Calculated properties

| Formula | Case | Method | Remark | Binding energy Eb of the hafnium 4f7/2 level with respect to the vacuum level of the surface without adsorbates (calibrated to one measured line) [eV] |
|---|---|---|---|---|
| aminated monoclinic HfO2(001), with 3.8 bridging NH2 and 3.8 bridging OH per nm² | surface Hf atom (bonded to 5 O and N, and to O of the adsorbate; 1.2 Å below the adsorbate-free surface's top heavy atom) beside adsorbed atomic O, coverage 0.95 per nm² | r2SCAN ΔSCF on r2SCAN+rVV10 geometries | its lab check passed, but had no case like this; the surface is metastable, as it has a lower form; its calibration, in a metal, may not carry over; at best metastable, as a reacted form is lower; a bond of the surface opens; less sure for a transition metal in a compound | 20.46 |